First-principles data

When Cl vacancy in Cd2AsCl2 [P21/c] (site 4e at 0.42 0.2 0.92) is calculated with HSE06 hybrid DFT, the E(-/3-) - E$_{VBM}$ is 1.87 eV and the E$_{CBM}$ - E(-/3-) is 0.04 eV.
We ran HSE06 with spin–orbit coupling on hole carriers in CsVO$_{3}$ (caesium metavanadate) [Pbcm, no. 57] (remark: The holes are so heavy that they may hop rather than move in bands, which the calculation assumes) and found that its Seebeck coefficient (1e+18 cm⁻³ doping, 600 K) is 861 μV/K, its Seebeck coefficient (1e+19 cm⁻³ doping, 600 K) is 662 μV/K, its Seebeck coefficient (1e+20 cm⁻³ doping, 600 K) is 464 μV/K and its Seebeck coefficient (1e+21 cm⁻³ doping, 600 K) is 265 μV/K.
We ran r2SCAN meta-GGA on CdZn$_{2}$O$_{3}$ [Cc, no. 9] and found that its Cd root mean square displacement (1D RMSD) at 0 K is 0.042 Å, its Zn root mean square displacement (1D RMSD) at 0 K is 0.044 Å and its O root mean square displacement (1D RMSD) at 0 K is 0.056 Å.
When interstitial K (K$_\text{i}$) in anatase (titania) is calculated with r2SCAN with HSE06 band edges, the E(+/0) - E$_{VBM}$ is 3.63 eV and the E$_{CBM}$ - E(+/0) is 0.00 eV.
We ran HSE06 with spin–orbit coupling on conduction-band electrons in half-Heusler VRuSb and found that its Seebeck coefficient (1e+18 cm⁻³ doping, 600 K) is -734 μV/K, its Seebeck coefficient (1e+19 cm⁻³ doping, 600 K) is -536 μV/K, its Seebeck coefficient (1e+20 cm⁻³ doping, 600 K) is -340 μV/K and its Seebeck coefficient (1e+21 cm⁻³ doping, 600 K) is -164 μV/K.
When LaIr$_{2}$P [P6$_{2}$22, no. 180] is calculated with r2SCAN meta-GGA, the V$_{zz}$ at the Ir nucleus is 30.0 ×10²¹ V/m² and the iridium electric field gradient (EFG) asymmetry parameter is 0.36.
We ran r2SCAN meta-GGA on Ca4Pd3Au [Pmm2] and found that its V$_{zz}$ at the Au nucleus is 20.3 ×10²¹ V/m², its gold electric field gradient (EFG) asymmetry parameter is 0.28, its unsigned quadrupole coupling constant (QCC) of Au is 269 MHz and its highest Au NQR frequency is 136 MHz.
We ran r2SCAN with spin–orbit coupling on V$_{3}$Rh$_{5}$ [Cmmm, no. 65] and found that its anisotropy constant K is 0.029 MJ/m³ and its E$_{MCA}$ is 0.0066 meV per magnetic atom.
We ran r2SCAN+rVV10 on HgPuBr$_{6}$ [C2/m, no. 12] and found that its V$_{zz}$ at the Hg nucleus is 22.7 ×10²¹ V/m², its mercury electric field gradient (EFG) asymmetry parameter is 0.02, its unsigned quadrupole coupling constant (QCC) of Hg is 212 MHz and its highest Hg NQR frequency is 106 MHz.
When TiNiGa [P63/mmc] is calculated with r2SCAN meta-GGA, the Curie-Weiss temperature θ$_{CW}$ is 39 K.
We ran r2SCAN+rVV10 on CaLuAuTe$_{3}$ [P2$_{1}$/m, no. 11] and found that its V$_{zz}$ at the Au nucleus is 11.1 ×10²¹ V/m², its gold electric field gradient (EFG) asymmetry parameter is 0.58, its unsigned quadrupole coupling constant (QCC) of Au is 147 MHz and its highest Au NQR frequency is 77.7 MHz.
When Cs$_{4}$AuI$_{7}$ [C2/m, no. 12] is calculated with r2SCAN+rVV10, the V$_{zz}$ at the Au nucleus is -27.7 ×10²¹ V/m², the gold electric field gradient (EFG) asymmetry parameter is 0.16, the unsigned quadrupole coupling constant (QCC) of Au is 367 MHz and the highest Au NQR frequency is 184 MHz.
When AuInSb [P3m1] is calculated with r2SCAN+rVV10, the V$_{zz}$ at the Au nucleus is 1.06 ×10²¹ V/m², the gold electric field gradient (EFG) asymmetry parameter is 0.00, the unsigned quadrupole coupling constant (QCC) of Au is 14.1 MHz and the highest Au NQR frequency is 7.04 MHz.
When Al$_{2}$TeS$_{2}$ [I4$_{1}$md, no. 109] is calculated with r2SCAN meta-GGA (remark: signs depend on the cell's orientation), the second-order NLO tensor element d$_{31}$ is -1.30 pm/V and the second-order NLO tensor element d$_{33}$ is 1.01 pm/V.
We ran r2SCAN+U shifted to the HSE06 gap on CeZr$_{2}$MoO$_{8}$ [Cmmm, no. 65] and found that its n(589 nm) is 2.38.
When gold-197 Mössbauer spectra of La$_{5}$Pt$_{4}$Au [Immm, no. 71] is calculated with r2SCAN meta-GGA, the electric quadrupole splitting at the gold nucleus is 0.79 mm/s, the V$_{zz}$ at the Au nucleus is 7.40 ×10²¹ V/m² and the gold electric field gradient (EFG) asymmetry parameter is 0.18.
When the amorphous TiN$_{0.19}$O$_{1.71}$/4H-SiC heterojunction is calculated with r2SCAN with hybrid band edges (remark: a learned potential made the glass; this method failed a lab check: barrier for electrons), the conduction-edge offset (TiN0.19O1.71 relative to 4H-SiC) is -0.496 eV.
We ran r2SCAN meta-GGA on InZrY2O [P4/mmm] and found that its V$_{zz}$ at the Y nucleus is 2.67 ×10²¹ V/m² and its yttrium electric field gradient (EFG) asymmetry parameter is 0.86.
When Sr$_{2}$HfMoO$_{6}$ [P2$_{1}$/c, no. 14] is calculated with r2SCAN+U, the molybdenum electric field gradient (EFG) asymmetry parameter is 0.16.
We ran r2SCAN+rVV10 with HSE06 band edges on hexagonal K$_{3}$Bi (0001) with a fcc Au (111) overlayer (remark: this method failed a lab check: a barrier's change between two metals on one substrate) and found that its p-type Schottky barrier is 0.60 eV.
When Fe2NiPd [I4/mmm] is calculated with r2SCAN with spin–orbit coupling, the anisotropy constant K is 0.48 MJ/m³, the E$_{MCA}$ is 0.049 meV per magnetic atom, the magnetocrystalline anisotropy field μ₀H_A is 0.73 T, the magnetic hardness parameter κ is 0.47 and the upper limit of the energy product is 528 kJ/m³.
We ran r2SCAN meta-GGA on non-crystalline nickel-hafnium-aluminum (71 at.% Ni, 15 at.% Hf and 14 at.% Al) (remark: a learned potential made the glass; the density missed its lab check) and found that its mean coordination by solid-angle shells is 12.200 and its mean bond length by solid-angle shells is 2.591 Å.
When In on Zn's site in AgZnAlF6 [P-31c] is calculated with r2SCAN with HSE06 band edges (remark: further charges may be stable), the ΔE$_{b}$ (classical, nonradiative hole capture, q = -1) is 0.47 eV.
When monoclinic perovskite bismuth manganite [C2/c, no. 15] is calculated with HSE06 hybrid DFT, the atomic volume is 13 Å³/atom.